Calculated properties

* barium silver tin selenide BaAg2SnSe4 [I222], +3% [001] uniaxial strain, lateral dimensions fixed: PBE0 theoretical band gap 1.49 eV; vs experiment: unstrained BaAg2SnSe4 (orthorhombic, I222): band gap 1.42 eV
* Mn-Ni-Co compound MnNi4Co5 [P3m1], uniaxial strain ε = +3% along [1-100]: DFT-PBEsol net spin moment 0.93 Bohr magnetons per atom
* CdS (cadmium sulfide) [P6_3mc]: HSE06@PBE theoretical minimum direct energy gap 2.020 eV; vs experiment: CdS (cubic, F-43m): band gap 2.41 eV
* Ti-Mo-Co compound TiMo3Co8 [P-4m2]: MACE-MPA-0 (machine-learned potential) E_f -0.03 eV atom⁻¹
* Na-Mg-Sn compound Na2Mg5Sn3 [I4/mmm], (001) biaxial strain, ε = +2.25%: DFT-PBEsol density of states N(E) averaged over approximately EF ± 0.2 eV 0.310 states/eV per atom, energy relative to the unstrained structure 1.824 meV atom⁻¹, mean in-plane normal stress in the tension-positive convention 0.482 GPa
* KCdCl3 (potassium cadmium trichloride) [Pm-3m]: PW91 volume per atom 29.0 A^3/atom
* B5AlN6 [R3], uniaxial strain ε = +2% along [0001]: DFT-PBE volume per atom 6.8 A^3/atom
* AgBiSeTe [R3m], (11-20) biaxial strain, ε = +2.4%: revPBE+D3(BJ) (remark: doubtful: the k-points may have missed a band edge, or a crossing of bands) effective mass of electrons 0.40 mₑ